DFT results

CsAuSnSe<sub>3</sub> in C2/m, No. 12 by HSEsol → calculated band gap 1.96 eV
Sr8V6O19 in Amm2 by hybrid DFT (HSE06) → calculated band gap 1.13 eV
OsAsSe in P2<sub>1</sub>/c, No. 14 by hybrid DFT (HSE06) → calculated band gap 1.90 eV
InNbO<sub>3</sub> in C2/m, No. 12 by hybrid DFT (HSE06) → calculated band gap 2.36 eV
ordered Ge<sub>0.125</sub>Si<sub>0.875</sub> in P-43m, No. 215 by hybrid DFT (HSE06) → calculated band gap 0.94 eV
Sr<sub>2</sub>CuO<sub>2</sub>Br in R-3m, No. 166 by hybrid DFT (HSE06) → calculated band gap 4.19 eV
BiNb<sub>3</sub>O<sub>9</sub> in P2<sub>1</sub>/m, No. 11 by r2SCANh → calculated band gap 3.34 eV
merwinite (Ca<sub>3</sub>MgSi<sub>2</sub>O<sub>8</sub>) by hybrid DFT (HSE06) → calculated band gap 6.81 eV